Calculated properties

We ran PBE on a hexagonal CInNbTi(11-20) slab [P-6m2] (slab thickness = 7.9 Å) and found that its density of electronic states g(E) within roughly 0.2 eV on either side of the Fermi level is 0.561 states/eV per atom.
We ran r2SCAN on the (101) surface of Th2Cu [I4/mcm] (8.9 Å film) and found that its E_vac − E_F is 3.16 eV.
We ran rev-vdW-DF2 on V_Ti^0 (site 1 of 2) in monoclinic HfN5Ti4 [C2/m] (30-atom supercell, referenced to the pure elements) (remark: doubtful: it includes the strain energy of another functional's geometry) and found that its energy of formation is 3.07 eV.
When Ge_W^0 (next to 3 Ge and 7 Si) in orthorhombic GeSi5W3 [Fmm2] (27-atom supercell) is calculated with r2SCAN, the average nearest-neighbor outward relaxation at the defect site is 0.056 Å and the greatest distance moved by any host atom is 0.084 Å.
We ran PBEsol on monoclinic As2B3Ga3N4 [Cm] and found that its maximum zone-centre vibrational frequency of the computational cell is 925.6 cm⁻¹.
When a neutral C-on-Si antisite in Ti3C2Si [P63/mmc] (48-atom cell, from the pure elements) is calculated with PET-OMat-S (machine-learned potential), the energy of formation is 2.67 eV.
We ran optB88-vdW on a monoclinic Al2Ni(010) slab [P21/m] (slab thickness = 5.6 Å) and found that its calculated bandgap energy is 0.00 eV.
When a monoclinic GeN4Si2(010) slab [P21/m] (slab thickness = 4.4 Å) is calculated with HSE06@PBE, the ionization potential (IP) is 6.77 eV.
We ran PBEsol on P_S (site 2 of 3) in a sheet of Mo2S3Se (16.7% P substitution) (remark: doubtful) and found that its E_vac − E_F is 5.70 eV.
When a monoclinic Ge2Sb2Te5(010) slab [Cm] (slab thickness = 6.0 Å) is calculated with PBEsol, the surface energy is 0.16 J m⁻².
We ran PBE0@PBE on an orthorhombic GaInP2(110) slab [Pmn21] (slab thickness = 10.7 Å) and found that its electron affinity (EA) is 2.98 eV.
We ran SevenNet-0 (machine-learned potential) on a neutral Mg-on-Zn antisite in MgZnO2 [R-3m] (32-atom cell, from the pure elements) and found that its energy of formation is -2.80 eV.
When H_i^0 in tetragonal AgCsO [I4/mmm] (36-atom supercell, referenced to the pure elements) is calculated with r2SCAN, the energy of formation is 0.95 eV.
In experiments on NY (Fm-3m), the band gap is 1.5 eV. We ran HSE06@PBE on rocksalt NY and found that its calculated bandgap energy is 1.28 eV.
We ran PBE+D3(BJ) on triclinic Br3Cl5Mg2Zn2 [P1] (remark: doubtful) and found that its hole effective mass (harmonic mean over directions) is 1.287 m_0.
When a 2D form of trigonal Ga2SeTe [P3m1] (number of layers: 2) is calculated with PBE+D3(BJ) (remark: doubtful), the electron affinity (EA) is 3.87 eV.